[RPBE//rev-vdW-DF2] CHCHCHCCHCHO* + O* → CHCHCHCCHCO* + OH* on Ir(111): E_act vs. separately adsorbed reactants = 1.83 eV
[harmonic transition-state theory on RPBE//rev-vdW-DF2] the reaction NH3* → NH2* + H* on Ru(0001) precovered with 1.9 (EtCp) per nm², 1.59 nm² cell: log10 of the forward rate constant in s⁻¹ at 200 °C = 2.3, log10 of the forward rate constant in s⁻¹ at 300 °C = 4.2, log10 of the forward rate constant in s⁻¹ at 400 °C = 5.5, log10 of the reverse rate constant in s⁻¹ at 300 °C, per site at unit coverages = 2.2, log10 of the reactive sticking probability at 300 °C, assuming no blocking by the layer = -10.8
[DD-r²SCAN] diamond cubic elemental silicon, complex of a substitutional bismuth atom and a substitutional zinc atom, total magnetic moment 1 μB for q = 0 and 0 μB for q = -1: mass-weighted structural difference ΔQ = (Σ mi ΔR_i²)^½ between charge states 0 and -1 = 1.19 amu^½ Å, largest atomic displacement between the 0 and -1 charge states = 0.07 Å
[transition-state theory on ωB97M-V//r²SCAN+rVV10] hydroxylated (101) surface of α-cristobalite SiO2, 4.9 OH nm⁻², all single silanols, reaction O-Hf(MeCp)2(OMe)* + H2O → O-Hf(MeCp)2(OH)* + MeOH (co-reactant's ligand exchange; following O-H* + Hf(MeCp)2Me(OMe) → O-Hf(MeCp)2(OMe)* + CH4; the grafted Hf is bonded to one O of the surface), 1.63 nm² supercell (remark: r2SCAN+rVV10 missed its lab check on barriers; a higher saddle may lie on the way): log₁₀ of the rate of crossing the barrier from the gas, per free site, in s⁻¹, at p = 1 Torr and T = 100 °C = -9.1, log₁₀ of the rate of crossing the barrier from the gas, per free site, in s⁻¹, at p = 1 Torr and T = 200 °C = -7.0, log₁₀ of the rate of crossing the barrier from the gas, per free site, in s⁻¹, at p = 1 Torr and T = 300 °C = -5.6, log₁₀ of the rate of crossing the barrier from the gas, per free site, in s⁻¹, at p = 1 Torr and T = 400 °C = -4.6, log10 k (s⁻¹) for barrier crossing from the adsorbed state, 100 °C = -6.5, log10 k (s⁻¹) for barrier crossing from the adsorbed state, 200 °C = -2.7
[RPBE//rev-vdW-DF2] reaction Mo(cyclo[C(CH2CH2)CHCHCHCH])(EtCp)* → Mo(EtCp)* + cyclo[C(CH2CH2)CHCHCHCH]* on Mo(110): Ea from the adsorbed reactant = 0.02 eV
[DD-PBE0 on HSE06 geometries] beta-Si3N4 (P63/m), Mn on Si's site, charge 0, spin 3/2, about Cs symmetry, nucleus: Si with 4 N at 1.72 to 1.74 Å, 3.07 Å from the atom with the most spin: Voronoi atomic spin population ρ = 0.009 electrons
[PBE0-D3(BJ)//ωB97X-D3(BJ)] the gas-phase ion-pair formation e⁻ + SiH3Me → SiH3⁺ + CH3⁻ + e⁻ (remark: not checked against measurements): thermochemical threshold at 0 K = 11.93 eV
[HSE] one N atom replacing one O atom in amorphous In-Ga oxide (In:Ga atomic ratio 1:2), EF = CBM, chemical-potential references ½N2, ½O2 (remark: a learned potential made the glass; not checked against measurements, and a related check on crystals missed; a single hole may be bound too weakly): site-to-site variation (standard deviation) of ΔHf for the defect with charge 0 = 0.33 eV
[RPBE on rescaled r²SCAN geometries] CoSi2 (Fm-3m), free-standing 3.1 nm thick (100) film, 23 atomic layers, both faces Si-terminated, 300 K, current along [001] (remark: not checked against measurements): width-normalized ballistic conductance at ΔEF = -0.2 eV = 34.7 G₀/nm, width-normalized ballistic conductance at ΔEF = -0.1 eV = 32.3 G₀/nm, width-normalized ballistic conductance at ΔEF = +0.1 eV = 29.0 G₀/nm, width-normalized ballistic conductance at ΔEF = +0.2 eV = 25.8 G₀/nm
[PBEsol + Boltzmann transport with a constant mean free path] In2Sr4N (I4_1/amd), relaxed using the r2SCAN functional (remark: the same calculation in r2SCAN missed its lab check; so anisotropic that a polycrystal's value can lie far from the mean): apparent carrier conc. n_Hall at 295 K (from magnitude of avg. RH) = 0.368 ×10²² cm⁻³, Hall mobility per nm of mean free path at 295 K = 4.29 cm²/(V s)
[rev-vdW-DF2//r²SCAN+rVV10] bare GaAs(001)-c(4×4)α, reaction Zn(CH3)2(g) → ZnCH3* + CH3* (dissociative adsorption; ZnCH3 goes to the Ga atom and CH3 to the As atom) at the two atoms of one dimer (bare Ga and bare As), middle dimer in its block, cell area 1.28 nm² (remark: not checked against measurements): E_ads before reaction (negative = bound) = -0.33 eV, reaction energy relative to the separated reactants = -0.88 eV
[harmonic transition-state theory on RPBE//rev-vdW-DF2] the reaction Al(Me-amd)(C2H5)* → Al(C2H5)* + Me-amd* on Al-terminated θ-CuAl2(001), Me-amd: N,N'-dimethylacetamidinate (remark: the saddle has no imaginary mode on a rigid slab; DFT didn't follow the whole path): log10 of the forward rate constant in s⁻¹ at 200 °C = 3.3, log10 of the forward rate constant in s⁻¹ at 300 °C = 5.0, log10 of the forward rate constant in s⁻¹ at 400 °C = 6.2, log10 of the reverse rate constant in s⁻¹ at 300 °C, per site at unit coverages = 1.4
[r²SCAN + transition-state theory] vacant O site in amorphous In–Ga–Zn oxide (In:Ga:Zn = 1:1:2), 162-atom supercell, sample 2 (remark: a learned potential made the glass; not checked against measurements): log10(D [cm²/s]) (q = +2, T = 100 °C) = -19.0, log10(D [cm²/s]) (q = +2, T = 200 °C) = -15.2, log10(D [cm²/s]) (q = +2, T = 300 °C) = -12.7, log10(D [cm²/s]) (q = +2, T = 400 °C) = -11.1
[RPBE//rev-vdW-DF2] CH3CH2CH2CH3 adsorbed on Co(0001) (remark: the same calculation in rev-vdW-DF2 missed its lab check): ΔE_ads (negative for stable adsorption) = 0.31 eV, formation energy w.r.t. CH4(g) + H2(g) = 2.69 eV
[rev-vdW-DF2] Ru in place of one Ni atom in the top plane of the ferromagnetic Ni(100) surface (remark: this method missed its lab check on pure metals): substitution energy ΔE_sub (Ru source: solid Ru, Ni sink: bulk ferromagnetic Ni) = 0.75 eV, segregation energy relative to the equivalent site 5.2 Å below the surface (negative if this site is favored) = 0.26 eV
[optB88-vdW//r²SCAN+rVV10] bare TiN(100) slab, bis(ethylcyclopentadienyl)ruthenium adsorbed on a full inhibitor layer of butanal (bound by butanal → C4H7O* + ½ H2; 5.6 per nm²), surface cell area 1.78 nm² (remark: not checked against measurements): E_ads of the molecule (negative = bound) = -1.06 eV